Computed values

Q: What does HSE06-D3(BJ)//r²SCAN+rVV10 give for the etch step (*C)3Si• + CF3I(g) → (*C)3SiI + CF3(g) (the dangling bond taking I from CF3I) on 4H-SiC(0001):H (1 H per top Si) (0.98 nm² supercell) (remark: not checked against measurements; on the hexagonally stacked one of this polytype's two terraces)?
A: The E(separated products) − E(separated reactants) is -1.30 eV, the reaction energy before product desorption (relative to isolated reactants) is -1.38 eV and the desorption energy E_des of the volatile product is 0.08 eV.

Q: What does DD-PBE0 on HSE06 geometries give for a defect pair of Si incorporated on the Hf sublattice and Si incorporated on the Hf sublattice (SiHf–SiHf) in ordered Hf₀.₅Zr₀.₅O₂ (Pc, #7) (polar orthorhombic phase, Hf and Zr in alternate (001) planes, charge -1, spin 1/2, about C1 symmetry, nucleus: Hf with 7 O at 2.10 to 2.24 Å, 3.68 Å from the atom with the most spin) (remark: hardly checked against measurements for such a metal; this charge is never the stable one; the isotropic part lacks core polarization)?
A: The A_iso(¹⁷⁷Hf) is 13.8 MHz and the dipolar ¹⁷⁷Hf hyperfine coupling constant T (A∥ = a_iso + 2T) is -0.34 MHz.

Task: estimate the B3LYP-D4/C-PCM result for the intermediate in the aqueous oxidation of the Ge-Si bond of GeH(SiH3)(OH)-SiH3 (a cluster model of SiGe) by H2O2 with NH3 (3 further explicit waters, etchant at 1 mol/L, its parts already together, multistep oxidation; at this point: with the bond whole).
Answer: internuclear distance of the scissile Ge–Si bond to the leaving group 2.407 Å

Task: estimate the DFT-PBEsol result for a-Ta₃₆Si₂₄C₄₀ (amorphized by a melt-quench cycle) (remark: some light atoms bonded to each other; a learned potential made the glass).
Answer: gravimetric density 10.1 g/cm^3